According to rev-vdW-DF2 on r2SCAN+rVV10 geometries, single Bi atom on unsupported graphene with a six-carbon hole (one ring) functionalized with H, one per rim atom on all 6 rim atoms (remark: not checked against measurements; assumes that the spin changes freely) has a through-plane migration barrier across the sheet from the landing site of 1.58 eV.
According to rev-vdW-DF2 on r2SCAN+rVV10 geometries, Li on pristine free-standing 1L h-BN (single atom) (remark: not checked against measurements) has a through-plane migration barrier across the sheet from the landing site of 6.71 eV.